DFT results

Formula; Case; Method; Remark; Result
reaction Al(CH3CH(CH2)CH3)(N(CH3)2)* → Al(CH3CH(CH2)CH3)* + N(CH3)2* on Al-terminated Al3Ta(110); -; r²SCAN+rVV10//rev-vdW-DF2; this method puts whole depositions too far uphill; reaction energy with each species adsorbed separately 0.58 eV
AlF₂* → AlF* + F* on Al/Rh-terminated RhAl(110); -; optB88-vdW//rev-vdW-DF2; this method puts whole depositions too far uphill; reaction energy with each species adsorbed separately 0.68 eV
clean (100)-oriented TiN surface; "reaction Si(nBu)(OH)3 → C4H11O3Si* + H* (by O-H scission, with the H going to the surface's N; Si(nBu)(OH)3 = butyltrihydroxysilane), 1.16 nm² supercell"; RPBE//r²SCAN+rVV10; not checked against measurements; adsorbed-product state energy with respect to the isolated reactants -0.05 eV
amorphous Al₂O₃ surface with an OH density of 7.2 nm⁻²; "reaction C6H6O3P* + H* → C6H6 + HO3P* at a full inhibitor layer of phenylphosphonic acid (bound by PhPO3H2 + OH* → PC6H6O3* + H2O; 3.6 per nm²), 1.11 nm² supercell"; ωB97M-V//r²SCAN+rVV10; "r2SCAN+rVV10 missed its lab check on layers' densities and losses; one patch of a glass that a learned potential made; the slab has a lower form"; "reaction energy to the adsorbed products -0.35 eV; reaction energy after desorption of the gaseous product 0.25 eV; byproduct desorption energy, E_des 0.60 eV"
elementary step *AlI + *H → *Al + *HI over Mo(110); -; r²SCAN+rVV10//rev-vdW-DF2; this method puts whole depositions too far uphill; reaction energy with each species adsorbed separately 2.13 eV
amorphous SiCN:H with a hydrogen content of 39 at.% (simulation cell Si₃₆N₂₂C₂₈H₅₄); reaction Si-CH3 + H2 → Si-H + CH4 of one molecule with one Si-CH3 bond, one site picked for a low-lying TS, d(Si–C) = 1.87 Å, attacked Si bound to 2 N + 2 C, leaving C to 3 H + 1 Si, ∠Si–C–X = 109°, 110°, 114°; rev-vdW-DF2 on r²SCAN+rVV10 geometries; "the same calculation in r2SCAN+rVV10 missed its lab check on reaction energies; the glass is a bond-switching model"; final-state energy relative to the free reactant molecule and pristine glass (by-product in the gas phase, negative if exoergic) -0.28 eV
bare ruthenium(0001); "reaction C3H7O* → C3H6O + H* at a full inhibitor layer of isopropanol (bound by iPrOH → C3H7O* + ½ H2; 3.8 per nm²), 1.57 nm² supercell"; rev-vdW-DF2//r²SCAN+rVV10; r2SCAN+rVV10 missed its lab check on layers' densities and losses; "reaction energy to the adsorbed products 0.20 eV; reaction energy after desorption of the gaseous product 0.92 eV; byproduct desorption energy, E_des 0.72 eV"
the reaction CH3N(C)CH3* → CH3N(C)CH2* + H* on Al/Co-terminated CoAl(110); -; RPBE//rev-vdW-DF2; not checked against measurements; reaction energy with each species adsorbed separately 0.49 eV